Computed values

Within r²SCAN+rVV10, one Fe atom on defect-free freestanding single-layer 1H-WSe₂ (remark: this method missed its lab check) is found to have a binding energy (at its deepest site, against the free atom, positive if bound) of 1.29 eV and an energy relative to bulk Fe (at its deepest site) of 3.60 eV.

The B_i-O_i defect pair in cubic Cu [Fm-3m, cubic] (108-site supercell, B–O distance 2.81 Å, 2 shared host neighbors, B coordinated by 6 Cu and O by 6 Cu) was studied in PBEsol on rescaled r²SCAN geometries (remark: not checked against measurements; the lone B has another site of nearly the same energy), where its binding energy (positive if they attract) equals -0.123 eV.

Within RPBE on r²SCAN+rVV10 geometries, a lone Bi atom on a free-standing graphene sheet with a 555777-type double vacancy (remark: the same calculation in r2SCAN+rVV10 missed its lab check) is found to have a binding energy (at its deepest site, against the free atom, positive if bound) of 0.21 eV, an energy relative to the free atom (at the transition state for passing through) of 8.28 eV, an energy relative to an adatom on the pristine sheet (at its deepest site) of -0.33 eV and an energy relative to an adatom on the pristine sheet (at the transition state for passing through) of 8.17 eV.

Within HSE06+rVV10 on r²SCAN+rVV10 geometries, single Li atom on freestanding 1H-phase WS₂ monolayer with two S vacancies on opposite faces at nearest sites (remark: the same calculation in r2SCAN+rVV10 missed its lab check) is found to have a binding energy (at its deepest site, against the free atom, positive if bound) of 2.45 eV and an energy relative to an adatom on the pristine sheet (at its deepest site) of -1.03 eV.

Within r²SCAN+rVV10, a single Si atom on freestanding graphene with a pore formed by removing one C₆ ring and replacing the 6 edge atoms with N (remark: barely checked against measurements) is found to have a binding energy (at its deepest site, against the free atom, positive if bound) of 5.08 eV.

Within r²SCAN+rVV10, Al/1H-WSe₂ free-standing monolayer with a four-Se vacancy cluster made of two adjacent empty columns (one Al atom) (remark: this method missed its lab check) is found to have a binding energy (at its deepest site, against the free atom, positive if bound) of 3.28 eV, an energy relative to the free atom (at the transition state for passing through) of -2.62 eV, an energy relative to bulk Al (at its deepest site) of 0.45 eV, an energy relative to bulk Al (at the transition state for passing through) of 1.12 eV, an energy relative to an adatom on the pristine sheet (at its deepest site) of -2.33 eV and an energy relative to an adatom on the pristine sheet (at the transition state for passing through) of -1.66 eV.

Within HSE06+rVV10 on r²SCAN+rVV10 geometries, a single Li atom on unsupported pristine trigonal-prismatic (1H) monolayer MoS₂ at 2% equibiaxial tensile strain (remark: the same calculation in r2SCAN+rVV10 missed its lab check) is found to have a binding energy (at its deepest site, against the free atom, positive if bound) of 2.29 eV.

single Ti atom on unsupported graphene with a six-carbon hole (one ring) functionalized with H, one per rim atom on all 6 rim atoms was studied in RPBE on r²SCAN+rVV10 geometries (remark: the same calculation in r2SCAN+rVV10 missed its lab check; a site away from the opening is lower), where its binding energy (at its deepest site, against the free atom, positive if bound) equals 1.42 eV and its energy relative to an adatom on the pristine sheet (at its deepest site) equals -0.29 eV.

single Ag atom on a freestanding h-BN sheet, one layer thick, with a divacancy was studied in RPBE on r²SCAN+rVV10 geometries (remark: the same calculation in r2SCAN+rVV10 missed its lab check), where its binding energy (at its deepest site, against the free atom, positive if bound) equals 3.11 eV, its energy relative to the free atom (at the transition state for passing through) equals -2.87 eV, its energy relative to an adatom on the pristine sheet (at its deepest site) equals -3.33 eV and its energy relative to an adatom on the pristine sheet (at the transition state for passing through) equals -3.09 eV.

Within RPBE on r²SCAN+rVV10 geometries, single Al atom on freestanding 1H-phase MoS₂ monolayer with two S vacancies on opposite faces at nearest sites (remark: the same calculation in r2SCAN+rVV10 missed its lab check) is found to have a binding energy (at its deepest site, against the free atom, positive if bound) of 1.76 eV, an energy relative to the free atom (at the transition state for passing through) of 0.73 eV, an energy relative to an adatom on the pristine sheet (at its deepest site) of -0.77 eV and an energy relative to an adatom on the pristine sheet (at the transition state for passing through) of 1.72 eV.

Within rev-vdW-DF2 on r²SCAN+rVV10 geometries, one Ru atom on substrate-free monolayer 1H-MoTe₂ with one vacant Mo site (remark: the same calculation in r2SCAN+rVV10 missed its lab check) is found to have a binding energy (at its deepest site, against the free atom, positive if bound) of 9.76 eV and an energy relative to an adatom on the pristine sheet (at its deepest site) of -6.75 eV.

Within r²SCAN+rVV10, a single Ir atom on free-standing 1H-MoS₂ monolayer with a double O_S substitution at one S column (remark: this method missed its lab check; a site away from the opening is lower) is found to have a binding energy (at its deepest site, against the free atom, positive if bound) of 2.61 eV, an energy relative to bulk Ir (at its deepest site) of 4.97 eV and an energy relative to an adatom on the pristine sheet (at its deepest site) of 0.59 eV.

Within rev-vdW-DF2 on r²SCAN+rVV10 geometries, Fe/1T-HfS₂ monolayer with one upper-face S monovacancy (one Fe atom, no substrate) (remark: the same calculation in r2SCAN+rVV10 missed its lab check) is found to have a binding energy (at its deepest site, against the free atom, positive if bound) of 4.03 eV, an energy relative to the free atom (at the transition state for passing through) of -2.27 eV, an energy relative to an adatom on the pristine sheet (at its deepest site) of -0.12 eV and an energy relative to an adatom on the pristine sheet (at the transition state for passing through) of 1.63 eV.

Y/1T-HfSe₂ monolayer with one upper-face Se monovacancy (one Y atom, no substrate) was studied in r²SCAN+rVV10 (remark: this method missed its lab check; a site away from the opening is lower), where its binding energy (at its deepest site, against the free atom, positive if bound) equals 4.41 eV, its energy relative to bulk Y (at its deepest site) equals -0.08 eV and its energy relative to an adatom on the pristine sheet (at its deepest site) equals -0.23 eV.

one Al atom on substrate-free monolayer 1H-MoSe₂ with one vacant Mo site was studied in rev-vdW-DF2 on r²SCAN+rVV10 geometries (remark: the same calculation in r2SCAN+rVV10 missed its lab check), where its binding energy (at its deepest site, against the free atom, positive if bound) equals 6.41 eV and its energy relative to an adatom on the pristine sheet (at its deepest site) equals -5.14 eV.

one Pt atom on substrate-free monolayer 1H-MoS₂ with one vacant Mo site was studied in HSE06+rVV10 on r²SCAN+rVV10 geometries (remark: the same calculation in r2SCAN+rVV10 missed its lab check), where its binding energy (at its deepest site, against the free atom, positive if bound) equals 9.00 eV, its energy relative to the free atom (at the transition state for passing through) equals -7.97 eV, its energy relative to an adatom on the pristine sheet (at its deepest site) equals -6.11 eV and its energy relative to an adatom on the pristine sheet (at the transition state for passing through) equals -5.09 eV.